DFT results

formula, symmetry, method, remark, energy relative to the composition-weighted average of TiTa2NbC4 and HfTa2NbC4 in their C2/m forms [meV/atom]
ordered Hf0.5Ti0.5Ta2NbC4, P-1, RPBE, doubtful: it includes the strain energy of another functional's geometry, 3.478